DFT results

Ba3Ir4Ge4 (I-43m) by r²SCAN => Ge quadrupolar coupling magnitude 41.1 MHz, highest zero-field quadrupole resonance frequency of the Ge nuclei 6.85 MHz
RbLa2CuS4 (Cmcm) by r2SCAN+rVV10 => La quadrupolar coupling magnitude 8.46 MHz, highest zero-field quadrupole resonance frequency of the La nuclei 1.81 MHz, electric field gradient (EFG) Vzz at copper nuclei -1.58 ×10²¹ V/m², Cu quadrupolar asymmetry parameter ηQ 0.31, Cu quadrupolar coupling magnitude 8.41 MHz, highest zero-field quadrupole resonance frequency of the Cu nuclei 4.27 MHz
Th2Re2Si2C (C2/m) by r²SCAN => Re quadrupolar coupling magnitude 781 MHz, highest zero-field quadrupole resonance frequency of the Re nuclei 219 MHz, electric field gradient (EFG) Vzz at silicon nuclei 3.91 ×10²¹ V/m², Si quadrupolar asymmetry parameter ηQ 0.60, electric field gradient (EFG) Vzz at carbon nuclei -3.47 ×10²¹ V/m², C quadrupolar asymmetry parameter ηQ 0.27
C14H13ClN2PdS (P-1) by r2SCAN+rVV10 => Cl quadrupolar coupling magnitude 30.1 MHz, highest zero-field quadrupole resonance frequency of the Cl nuclei 15.4 MHz
RbSr2Nb3O10 (P4/mmm) by r²SCAN => Sr quadrupolar coupling magnitude 13.3 MHz, highest zero-field quadrupole resonance frequency of the Sr nuclei 2.22 MHz
Cu2HfTe2S (C2/m) by r²SCAN => S quadrupolar coupling magnitude 7.44 MHz, highest zero-field quadrupole resonance frequency of the S nuclei 3.76 MHz
BaHfSi3O9 (P-6c2) by r²SCAN => Hf quadrupolar coupling magnitude 3.62 MHz, highest zero-field quadrupole resonance frequency of the Hf nuclei 0.776 MHz, electric field gradient (EFG) Vzz at silicon nuclei 2.64 ×10²¹ V/m², Si quadrupolar asymmetry parameter ηQ 0.55
Zr2PdGa3 (P63/mmc) by r²SCAN => Pd quadrupolar coupling magnitude 42.4 MHz, highest zero-field quadrupole resonance frequency of the Pd nuclei 12.7 MHz, electric field gradient (EFG) Vzz at gallium nuclei 5.87 ×10²¹ V/m², Ga quadrupolar asymmetry parameter ηQ 0.83, Ga quadrupolar coupling magnitude 24.3 MHz, highest zero-field quadrupole resonance frequency of the Ga nuclei 13.5 MHz
Be3Mn4Si3O12S (P-43n) by r2SCAN+U => O quadrupolar coupling magnitude 2.94 MHz, highest zero-field quadrupole resonance frequency of the O nuclei 0.785 MHz, electric field gradient (EFG) Vzz at sulfur nuclei 0.097 ×10²¹ V/m², S quadrupolar asymmetry parameter ηQ 0.02, S quadrupolar coupling magnitude 0.162 MHz, highest zero-field quadrupole resonance frequency of the S nuclei 0.081 MHz
YRu2Ga2B (P4/mmm) by r²SCAN => B quadrupolar coupling magnitude 1.56 MHz, highest zero-field quadrupole resonance frequency of the B nuclei 0.779 MHz
Li2BaI4 (I-42d) by r2SCAN+rVV10 => Ba quadrupolar coupling magnitude 32.1 MHz, highest zero-field quadrupole resonance frequency of the Ba nuclei 16.1 MHz, electric field gradient (EFG) Vzz at iodine nuclei 11.8 ×10²¹ V/m², I quadrupolar asymmetry parameter ηQ 0.60, I quadrupolar coupling magnitude 196 MHz, highest zero-field quadrupole resonance frequency of the I nuclei 55.4 MHz
BaSr5Ca2 (Pbam) by r²SCAN => Ca quadrupolar coupling magnitude 0.191 MHz, highest zero-field quadrupole resonance frequency of the Ca nuclei 0.041 MHz
Bi3TiNbO9 (I4mm) by r²SCAN => Nb quadrupolar coupling magnitude 40.0 MHz, highest zero-field quadrupole resonance frequency of the Nb nuclei 6.66 MHz
Sr2Cu4AlSi (P-3m1) by r²SCAN => Al quadrupolar coupling magnitude 14.4 MHz, highest zero-field quadrupole resonance frequency of the Al nuclei 4.32 MHz, electric field gradient (EFG) Vzz at silicon nuclei 1.47 ×10²¹ V/m², Si quadrupolar asymmetry parameter ηQ 0.00
Ru2InP (Pmmn) by r²SCAN => In quadrupolar coupling magnitude 282 MHz, highest zero-field quadrupole resonance frequency of the In nuclei 45.9 MHz, electric field gradient (EFG) Vzz at phosphorus nuclei -1.89 ×10²¹ V/m², P quadrupolar asymmetry parameter ηQ 0.75
CsSrMn2I8 (P-3) by r2SCAN+U+rVV10 => Sr quadrupolar coupling magnitude 12.9 MHz, highest zero-field quadrupole resonance frequency of the Sr nuclei 2.15 MHz, electric field gradient (EFG) Vzz at manganese nuclei -0.83 ×10²¹ V/m², Mn quadrupolar asymmetry parameter ηQ 0.00, Mn quadrupolar coupling magnitude 6.65 MHz, highest zero-field quadrupole resonance frequency of the Mn nuclei 2.00 MHz
Sr2BiVO6 (Cmc21) by r²SCAN => Bi quadrupolar coupling magnitude 319 MHz, highest zero-field quadrupole resonance frequency of the Bi nuclei 52.6 MHz, electric field gradient (EFG) Vzz at vanadium nuclei -3.07 ×10²¹ V/m², V quadrupolar asymmetry parameter ηQ 0.51, V quadrupolar coupling magnitude 3.86 MHz, highest zero-field quadrupole resonance frequency of the V nuclei 0.804 MHz
Li4TaO5 (I4/m) by r²SCAN => Ta quadrupolar coupling magnitude 2500 MHz, highest zero-field quadrupole resonance frequency of the Ta nuclei 536 MHz
Sr3AgBiO6 (R-3c) by r²SCAN => O quadrupolar coupling magnitude 4.75 MHz, highest zero-field quadrupole resonance frequency of the O nuclei 1.38 MHz
LaPdAuIn (R3m) by r²SCAN => Pd quadrupolar coupling magnitude 197 MHz, highest zero-field quadrupole resonance frequency of the Pd nuclei 59.0 MHz, electric field gradient (EFG) Vzz at indium nuclei 17.2 ×10²¹ V/m², In quadrupolar asymmetry parameter ηQ 0.00, In quadrupolar coupling magnitude 321 MHz, highest zero-field quadrupole resonance frequency of the In nuclei 53.6 MHz
C12H11ClN4O (P-1) by r2SCAN+rVV10 => Cl quadrupolar coupling magnitude 67.1 MHz, highest zero-field quadrupole resonance frequency of the Cl nuclei 33.7 MHz
RbLiCd3O4 (Cm) by r²SCAN => Li quadrupolar coupling magnitude 0.124 MHz, highest zero-field quadrupole resonance frequency of the Li nuclei 0.071 MHz
CaPbZnCl6 (P-31c) by r2SCAN+rVV10 => Cl quadrupolar coupling magnitude 16.6 MHz, highest zero-field quadrupole resonance frequency of the Cl nuclei 9.20 MHz
Cr2CoRh9 (P4/mmm) by r²SCAN => Co quadrupolar coupling magnitude 39.3 MHz, highest zero-field quadrupole resonance frequency of the Co nuclei 8.42 MHz
Ba3InCl3F6 (P63/m) by r²SCAN => In quadrupolar coupling magnitude 164 MHz, highest zero-field quadrupole resonance frequency of the In nuclei 27.3 MHz, electric field gradient (EFG) Vzz at chlorine nuclei -1.34 ×10²¹ V/m², Cl quadrupolar asymmetry parameter ηQ 0.33, Cl quadrupolar coupling magnitude 2.64 MHz, highest zero-field quadrupole resonance frequency of the Cl nuclei 1.34 MHz
BaZn2Ga (R-3m) by r²SCAN => Zn quadrupolar coupling magnitude 14.0 MHz, highest zero-field quadrupole resonance frequency of the Zn nuclei 4.20 MHz, electric field gradient (EFG) Vzz at gallium nuclei 2.37 ×10²¹ V/m², Ga quadrupolar asymmetry parameter ηQ 0.00, Ga quadrupolar coupling magnitude 9.80 MHz, highest zero-field quadrupole resonance frequency of the Ga nuclei 4.90 MHz
ScIrGe (Pnma) by r²SCAN => Ge quadrupolar coupling magnitude 29.7 MHz, highest zero-field quadrupole resonance frequency of the Ge nuclei 4.93 MHz
SrMnFeAs2 (I-4m2) by r²SCAN => As quadrupolar coupling magnitude 38.6 MHz, highest zero-field quadrupole resonance frequency of the As nuclei 21.4 MHz
Mg2Al3TiS8 (R-3m) by r²SCAN => Al quadrupolar coupling magnitude 1.56 MHz, highest zero-field quadrupole resonance frequency of the Al nuclei 0.424 MHz, electric field gradient (EFG) Vzz at titanium nuclei 7.94 ×10²¹ V/m², Ti quadrupolar asymmetry parameter ηQ 0.60, Ti quadrupolar coupling magnitude 47.4 MHz, highest zero-field quadrupole resonance frequency of the Ti nuclei 9.77 MHz
Ba3Co(CN)3 (P63/m) by r²SCAN => Co quadrupolar coupling magnitude 15.2 MHz, highest zero-field quadrupole resonance frequency of the Co nuclei 3.26 MHz, electric field gradient (EFG) Vzz at carbon nuclei -5.38 ×10²¹ V/m², C quadrupolar asymmetry parameter ηQ 0.20, electric field gradient (EFG) Vzz at nitrogen nuclei -3.63 ×10²¹ V/m², N quadrupolar asymmetry parameter ηQ 0.94
Ba8In2Ga (C2/m) by r²SCAN => Ga quadrupolar coupling magnitude 10.1 MHz, highest zero-field quadrupole resonance frequency of the Ga nuclei 5.07 MHz
Hf3Zr3FeSn2 (P-62m) by r²SCAN => Zr quadrupolar coupling magnitude 19.9 MHz, highest zero-field quadrupole resonance frequency of the Zr nuclei 5.95 MHz, electric field gradient (EFG) Vzz at iron nuclei 8.06 ×10²¹ V/m², Fe quadrupolar asymmetry parameter ηQ 0.00, electric field gradient (EFG) Vzz at tin nuclei 17.0 ×10²¹ V/m², Sn quadrupolar asymmetry parameter ηQ 0.00